Computed values

Formula  Symmetry  Case  Method  Remark  Result
ThCsS2F  P2_1/m  -  hybrid DFT (HSE06)  -  enthalpy of formation -2.5 eV atom⁻¹
Al6Cu2CoRh  P3m1  -  DFT-PBEsol  -  enthalpy of formation -0.5 eV atom⁻¹
AgZr2Hf(110) slab  P4/mmm  4.4 Å film  DFT (LDA)  -  DOS near EF (about ±0.2 eV) 1.281 states/eV per atom
Al2CuMo  Cmmm  -  DFT (LDA)  -  DOS near EF (about ±0.4 eV) 0.397 states/eV per atom
ReCs2FBr5(100) slab  I4mm  11.2 Å film  DFT-PBEsol  not the ground state  specific surface energy 0.1 J m-2
InSc2Mg  Pmmm  -  hybrid DFT (HSE06)  -  DOS near EF (about ±0.4 eV) 0.553 states/eV per atom
silver aluminum diselenide  P4_2/m  Si(Al) defect, 1 in 8  DFT (LDA)  doubtful: it includes the strain energy of another functional's geometry  energy of substitution 2.5 eV
TiV3C2P2  P3m1  (11-20) surface, 7.6 Å film  DFT (r2SCAN)  -  DOS near EF (about ±0.2 eV) 0.624 states/eV per atom